With transition-state theory on optB88-vdW//r²SCAN+rVV10, we obtain for the reaction N-H* + Ru(tmm)(CO)3 → N-Ru(CO)3(tmm·H)* (Ru(tmm)(CO)3 = tricarbonyl(trimethylenemethane)ruthenium) at a full inhibitor layer of acetylacetone (enol) (bound by Hacac + NH2* → C5H7O2* + NH3; 3.4 per nm²), less one molecule per cell, on non-crystalline Si₃N₄ with 4.3 surface NH₂ and 4.3 surface NH per square nanometer (1.16 nm² surface unit cell, gas-phase pressure of 10 Pa) (remark: not checked against measurements; its edge-sharing tetrahedra may be unusually reactive; one patch of a glass that a learned potential made; other bonds change too; the product can fall back, so it assumes a further step that takes 1 s; the slab has a lower form; with estimated vibrations) a log10 of the net turnover frequency in s⁻¹ at 150 °C, neglecting competing reactions of -23.3, a log10 of the net turnover frequency in s⁻¹ at 250 °C, neglecting competing reactions of -19.8 and a log10 of the net turnover frequency in s⁻¹ at 350 °C, neglecting competing reactions of -18.7.

Calculations on the reaction N-H* + RuO4 → N-RuO3(OH)* on AlN(0001), with NH2 on three in four of the top Al atoms and NH3 on the rest (1.00 nm² cell, gas at 10 Pa) with transition-state theory on rev-vdW-DF2//r²SCAN+rVV10 (remark: this method missed its lab check on sticking probabilities; the polar slab has an unscreened field; the product can fall back, so it assumes a further step that takes 1 s) yield a log10 of the net turnover frequency in s⁻¹ at 150 °C, neglecting competing reactions of -25.9, a log10 of the net turnover frequency in s⁻¹ at 250 °C, neglecting competing reactions of -23.4, a log10 of the net turnover frequency in s⁻¹ at 350 °C, neglecting competing reactions of -21.8 and a log10 of the net turnover frequency in s⁻¹ at 450 °C, neglecting competing reactions of -20.5.